DFT results

With r2SCAN+rVV10, we obtain for wurtzite BeSe an energy relative to zinc blende of 7.54 meV atom⁻¹. Calculations on Ga<sub>3</sub>Ru<sub>2</sub>Sr (P6/mmm, No. 191) with MS2 yield a formation energy from the elements of -0.3 eV atom⁻¹.